Simulation summary

reaction (EtCp)* → cyclo[C(CHCH3)CHCHCHCH]* + H* on Co/Si-terminated CoSi2(110) by rev-vdW-DF2 (remark: this method missed its lab check) -> activation barrier from the adsorbed reactant 0.14 eV
the reaction MoO2(acac)2* → MoO2(CH3C(O)CC(CH3)O)(acac)* + H* on Mo(110) precovered with 14.3 Zn per nm², 1.75 nm² cell, acac: acetylacetonate by optB88-vdW//rev-vdW-DF2 (remark: the same calculation in rev-vdW-DF2 missed its lab check on clean surfaces' barriers) -> activation barrier from the adsorbed reactant 2.12 eV, energy of the transition state relative to the gas-phase reactant 0.17 eV
CH3OH* → CH2OH* + H* on Rh(211) precovered with 1.7 hfac nm⁻², 1.78 nm² cell, hfac: hexafluoroacetylacetonate by RPBE//rev-vdW-DF2 (remark: the layer has a lower arrangement that the search missed; the layer rearranges into a higher form than its reference, and a lower one may exist; the search may have missed a lower arrangement of the layer) -> activation barrier from the adsorbed reactant 1.29 eV, reverse activation barrier from the separately adsorbed products 1.26 eV
the reaction CH2CCHCC* → CH2CCH* + C2* on Al/Cu-terminated η2-CuAl(001) (axes b < c < a) by r²SCAN+rVV10//rev-vdW-DF2 (remark: the same calculation in rev-vdW-DF2 missed its lab check; the surface itself rearranges) -> activation barrier from the adsorbed reactant 1.68 eV
the reaction AlF2I* → AlFI* + F* on Al-terminated NiAl(100) by r²SCAN+rVV10//rev-vdW-DF2 (remark: the same calculation in rev-vdW-DF2 missed its lab check) -> activation barrier from the adsorbed reactant 0.63 eV, energy of the transition state relative to the gas-phase reactant -2.53 eV
dissociation step *CH3OH → *CH3 + *OH on O/Ir(111) with 9.7 O atoms per nm² already on the surface, surface cell area 1.03 nm² by optB88-vdW//rev-vdW-DF2 (remark: the same calculation in rev-vdW-DF2 missed its lab check on clean surfaces' barriers; the layer rearranges into a higher form than its reference, and a lower one may exist; the barrier may be too high, as the path starts above the reactants' lowest state; the search may have missed a lower arrangement of the layer) -> activation barrier from the adsorbed reactant 2.30 eV, reverse activation barrier from the separately adsorbed products 1.56 eV
reaction Ru(C6H6)(chd)* → Ru(C6H6)* + chd* on Al-terminated RuAl(100) precovered with 6.2 CH3 per nm², 1.61 nm² cell, chd: 1,3-cyclohexadiene by r²SCAN+rVV10//rev-vdW-DF2 (remark: the same calculation in rev-vdW-DF2 missed its lab check on clean surfaces' barriers; the path may rise further; only an estimate, as no saddle converged; further bonds break past the saddle) -> activation barrier from the adsorbed reactant 4.47 eV, energy of the transition state relative to the gas-phase reactant 3.58 eV
elementary step Si3H8* → SiH3SiHSiH3* + H* on the Si termination of tetragonal MoSi2(112) at 14.5 nm⁻² F precoverage, surface cell area 1.24 nm² by r²SCAN+rVV10//rev-vdW-DF2 (remark: the same calculation in rev-vdW-DF2 missed its lab check on clean surfaces' barriers; the surface itself rearranges; the layer rearranges into a lower form than its reference; the layer has a lower arrangement that the search missed; counts from the reactant's rearranged layer; may include a further rebuilding of the surface) -> activation barrier from the adsorbed reactant 1.25 eV